With r2SCAN+rVV10, we obtain for Ba<sub>3</sub>Ca<sub>2</sub>Bi<sub>3</sub> (space group P6<sub>3</sub>/mcm, hexagonal) a minimum Ba–Bi interatomic distance of 3.43 angstrom and a minimum Ca–Bi interatomic distance of 3.55 angstrom.

Calculations on NaZnSbSe<sub>3</sub> (space group P2<sub>1</sub>/m, monoclinic) with r2SCAN+rVV10 yield a minimum Zn–Se interatomic distance of 2.46 angstrom, a minimum Sb–Se interatomic distance of 2.59 angstrom and a minimum Na–Se interatomic distance of 3.00 angstrom.

With r2SCAN+rVV10, we obtain for C<sub>11</sub>H<sub>13</sub>N<sub>5</sub>O<sub>4</sub> (space group P2<sub>1</sub>, monoclinic) a minimum H–O interatomic distance of 1.00 angstrom, a minimum H–N interatomic distance of 1.02 angstrom, a minimum C–H interatomic distance of 1.08 angstrom, a minimum C–N interatomic distance of 1.31 angstrom and a minimum C–O interatomic distance of 1.40 angstrom.

Calculations on Li<sub>3</sub>Eu<sub>2</sub>NbN<sub>4</sub> (space group C2/c, monoclinic) with r²SCAN yield a minimum Nb–N interatomic distance of 1.94 angstrom, a minimum Li–N interatomic distance of 1.96 angstrom and a minimum Eu–N interatomic distance of 2.53 angstrom.

Calculations on Be2GeCl6 (space group C2/c) with r²SCAN yield a minimum Be–Cl interatomic distance of 2.00 angstrom and a minimum Ge–Cl interatomic distance of 2.42 angstrom.

Calculations on RbCuBr3 (space group I4/mmm) with r2SCAN+U+rVV10 yield a minimum Cu–Br interatomic distance of 2.35 angstrom and a minimum Rb–Br interatomic distance of 3.63 angstrom.

Calculations on AmB<sub>4</sub>O<sub>7</sub> (space group Pmn2<sub>1</sub>, orthorhombic) with r²SCAN yield a minimum B–O interatomic distance of 1.42 angstrom and a minimum Am–O interatomic distance of 2.56 angstrom.

With r²SCAN, we obtain for ZrCrNi<sub>4</sub> (space group F-43m, cubic) a shortest Ni–Ni distance of 2.37 angstrom, a minimum Cr–Ni interatomic distance of 2.80 angstrom and a minimum Zr–Ni interatomic distance of 2.80 angstrom.

Calculations on LaTiIr<sub>2</sub>Ga (space group I-4m2, tetragonal) with r²SCAN yield a minimum Ir–Ga interatomic distance of 2.57 angstrom, a minimum Ti–Ir interatomic distance of 2.57 angstrom and a minimum La–Ir interatomic distance of 3.18 angstrom.

With r²SCAN, we obtain for Au<sub>9</sub>Zn<sub>4</sub> (space group I4/m, tetragonal) a minimum Au–Zn interatomic distance of 2.69 angstrom.

With r²SCAN, we obtain for ZrCuAgZn (space group F-43m, cubic) a minimum Cu–Ag interatomic distance of 2.74 angstrom, a minimum Zr–Cu interatomic distance of 2.74 angstrom and a minimum Zr–Zn interatomic distance of 2.74 angstrom.

Calculations on Y<sub>2</sub>Ni<sub>2</sub>Pt<sub>5</sub>Cu (space group P4/mbm, tetragonal) with r²SCAN yield a minimum Ni–Pt interatomic distance of 2.51 angstrom, a minimum Y–Ni interatomic distance of 2.58 angstrom and a minimum Pt–Cu interatomic distance of 2.75 angstrom.